* CaSnO$_3$(11-20) surface (space group #148), d$_{slab}$ = 5.5 Å: DFT-r2SCAN E$_{vac}$ − E$_{CBM}$ 3.4 eV
* half-Heusler VRuSb(110) surface, d$_{slab}$ = 12.7 Å: r2SCAN+rVV10 E$_{vac}$ − E$_{CBM}$ 4.3 eV
* Rb$_2$CoO$_3$(001) surface (space group #64), d$_{slab}$ = 13.0 Å: DFT-PBEsol (remark: not the ground state) E$_{vac}$ − E$_{CBM}$ 3.0 eV
* LaBiO$_4$(001) surface (space group #15), d$_{slab}$ = 10.3 Å: HSE12 E$_{vac}$ − E$_{CBM}$ 4.3 eV
* ScOCl (space group #59), 2D sheet, 1L: r2SCAN+D3(BJ) E$_{vac}$ − E$_{CBM}$ 3.9 eV
* Ga4BNP4 (space group Cm), (010) surface, 7.2 Å film: OFR2 E$_{vac}$ − E$_{CBM}$ 4.0 eV
* CaPb$_2$O$_2$Cl$_2$, Sb$_{Pb}$ in a sheet, sublattice concentration 1/10: DFT-r2SCAN (remark: doubtful) E$_{vac}$ − E$_{CBM}$ 3.1 eV
* CsNa2H2F (space group Immm), (010) surface, 9.2 Å film: DFT-HSE06 E$_{vac}$ − E$_{CBM}$ 0.6 eV
* Al$_2$GeTe(110) surface (space group #122), d$_{slab}$ = 6.3 Å: SCAN E$_{vac}$ − E$_{CBM}$ 5.0 eV
* alpha-UO3 (space group P-3m1), (10-10) surface, 19.5 Å film: DFT-r2SCAN E$_{vac}$ − E$_{CBM}$ 5.7 eV
* Cs3RbK2Sb2 (space group P3m1), (11-20) surface, 15.4 Å film: DFT-HSE06 E$_{vac}$ − E$_{CBM}$ 2.0 eV
* Mg$_3$Bi$_2$, (0001) surface slab, approximately 14 Å thick: BEEF-vdW E$_{vac}$ − E$_{CBM}$ 4.8 eV
* SrCaCu$_2$P$_2$(11-20) surface (space group #164), d$_{slab}$ = 6.0 Å: DFT-HSE06 E$_{vac}$ − E$_{CBM}$ 3.1 eV
* SnSSe, 2D sheet: HSE12 E$_{vac}$ − E$_{CBM}$ 5.0 eV
* BaHOCl (space group Pnma), (010) surface, 7.1 Å film: HSE12 E$_{vac}$ − E$_{CBM}$ 0.8 eV
* TlCrO2Cl2 (space group Pmm2), sheet, 1 layer: r2SCAN+rVV10 (remark: doubtful) E$_{vac}$ − E$_{CBM}$ 5.7 eV